First-principles data

Task: estimate the VASP (PBE) and PyCCE result for the NV⁻ defect in diamond containing 0.8% carbon-13 and strained by (−2, +2, +2)%.
Answer: Fermi contact hyperfine coupling a of ¹³C at C1 105 MHz, mean number of nuclear memory spins per centre 0.238 and Ramsey coherence time T<sub>2</sub>* 3.01 µs

Task: estimate the VASP (PBE) and PyCCE result for the negatively charged NV center in 3C-SiC with a ¹³C abundance of 1.1% and a ²⁹Si abundance of 4.7%.
Answer: Fermi contact hyperfine coupling a of ¹³C at C1 41.5 MHz, mean number of nuclear memory spins per centre 0.548, Ramsey coherence time T<sub>2</sub>* 2.29 µs and spin-echo coherence time 1.39 ms